Task: estimate the r²SCAN+SOC result for Al2In2P3Sb in No. 160 (+2% (11-20) biaxial strain, out-of-plane dimension fixed).
Answer: E(ε) − E(0) 10.03 meV atom⁻¹ and mean in-plane stress σ_∥ (positive = tensile) 3.058 GPa

Task: estimate the PET-MAD-S 1.6 (machine-learned potential) result for Ba2CsF5 in No. 139.
Answer: formation energy -3.74 eV/atom

Q: What does BEEF-vdW give for Zn2Au2Cs2TeSe3 in No. 8?
A: The direction-averaged hole mass m_h (harmonic mean) is 0.740 m₀ and the enthalpy of mixing ΔH_mix from the Cmme end members CsAuZnSe2 and CsAuZnTe2 is 3.710 meV atom⁻¹.

Task: estimate the SG4 result for Ti2N2S in No. 139.
Answer: lowest zone-center optical phonon frequency (negative if imaginary) 78.21 cm-1

Q: What does PBEsol give for Fr3TeS in P-6?
A: The relative permittivity ε_r (electronic contribution, averaged over directions) is 4.516 and the direction-averaged n(0) is 2.125.

Task: estimate the r²SCAN+D3(BJ) result for HgLiBr3 in No. 12 ((001) biaxial strain, ε = -0.5%).
Answer: lattice parameter along the a axis 13.34 Å, unit-cell edge length b 3.945 Å, lattice parameter c 10.92 Å, volumetric mass density 5.172 g/cm3, average nearest-neighbor distance ⟨d_NN⟩ 2.598 Å and shortest Li nearest-neighbour distance 2.594 Å

Q: What does r²SCAN give for AgCd2Fe in No. 123?
A: The magnetization M is 0.71 Bohr magnetons per atom.

Task: estimate the HSE06 result for HfTaTi2N2 in Pm.
Answer: cell volume per atom 13.1 Å3/atom

Q: What does PET-OMat-S (machine-learned potential) give for Zn3Pt in No. 123?
A: The Hill-averaged shear modulus G_H is 20.76 GPa, the E_Hill is 58.00 GPa, the second-order elastic constant C11 is 156.5 GPa, the second-order elastic constant C12 is 67.45 GPa, the second-order elastic constant C13 is 95.25 GPa and the second-order elastic constant C33 is 89.17 GPa.

Q: What does HSE06 give for LaIr in R-3m?
A: The cell volume per atom is 30.8 Å3/atom.

Q: What does r²SCAN give for CuMgF4 in No. 14 (remark: doubtful)?
A: The electron effective mass is 7.61 m₀.

Q: What does GFN1-xTB (tight binding) give for MoWS4 in No. 187 (remark: doubtful: it relaxed to a cell whose proportions differ from the given one's by over 8%)?
A: The lowest zone-center optical phonon frequency (negative if imaginary) is 22.71 cm-1.

Q: What does PBEsol give for YLiSSe in No. 160?
A: The calculated smallest valence-to-conduction band gap at the same k-point is 2.654 eV.

Q: What does optB86b-vdW+U give for Zn4CdTe5 in No. 44?
A: The calculated energy band gap is 1.10 eV.

Q: What does MS-PBEl give for GaFe5 in No. 65 ((001) biaxial strain, ε = -0.8%)?
A: The calculated energy band gap is 0.00 eV.

Task: estimate the HISS result for CuK2F2Br2 in No. 12 (remark: doubtful).
Answer: electron effective mass 2.77 m₀